Calculated properties

Within PBE+D3(BJ), BiSb3SeTe5 [#160] (+1.5% uniaxial strain along [001], other dimensions held) (remark: doubtful: the gap is so narrow that the bands may be inverted) is found to have an effective mass of electrons of 0.23 m0.